DFT results

Within MACE-MPA-0 (machine-learned potential), CaPdCl<sub>4</sub> in I4/mcm, tetragonal is found to have a bulk modulus of 37 GPa.

TaWSn<sub>2</sub>S<sub>8</sub> in P3m1, trigonal (fixed TaWV<sub>2</sub>S<sub>8</sub> cell) was studied in rVV10, where its bulk modulus equals 80 GPa.

Mn5Al2C3 in R-3m was studied in PET-OMat-S (machine-learned potential), where its bulk modulus equals 164 GPa.

LaSr3Pd in I4mm was studied in HSE03, where its bulk modulus equals 17 GPa.

RuCoNi<sub>2</sub>Al<sub>6</sub> in P3m1, trigonal was studied in SevenNet-0 (machine-learned potential), where its bulk modulus equals 137 GPa.

InAl<sub>4</sub>P<sub>4</sub>N in Imm2, orthorhombic was studied in SevenNet-l3i5 (machine-learned potential), where its bulk modulus equals 90 GPa.

Within DFT-r2SCAN, PbCdF<sub>4</sub> in C2/m, monoclinic (fixed PbCuF<sub>4</sub> cell) is found to have a bulk modulus of 63 GPa.

Sc4Pd5In in P4/mmm was studied in DFT-PBEsol, where its bulk modulus equals 126 GPa.

Within PET-MAD-S 1.6 (machine-learned potential), CaAlBr<sub>6</sub> in Fm-3m, cubic is found to have a bulk modulus of 24 GPa.

RuCo<sub>2</sub>NiSi<sub>2</sub> in P3m1, trigonal was studied in PET-OMat-S (machine-learned potential), where its bulk modulus equals 225 GPa.

Ga<sub>3</sub>PAs<sub>2</sub> in I-4m2, tetragonal was studied in DFT-r2SCAN, where its bulk modulus equals 76 GPa.

Within MACE-MPA-0 (machine-learned potential), Ti2ZrCo3 in P4/mmm is found to have a bulk modulus of 151 GPa.

Within DFT-PBEsol, MgCd3SSe3 in P3m1 is found to have a bulk modulus of 53 GPa.

Within MACE-MPA-0 (machine-learned potential), ZrTaAg8 in Cmmm is found to have a bulk modulus of 94 GPa.

Ca<sub>3</sub>PtPd<sub>8</sub> in R-3m, rhombohedral was studied in PET-OMAD-S (machine-learned potential), where its bulk modulus equals 123 GPa.

BaSrCdLaTe<sub>4</sub> in Imma, orthorhombic (Imma ordering, 100% unlike pairs) was studied in SevenNet-0 (machine-learned potential), where its bulk modulus equals 34 GPa.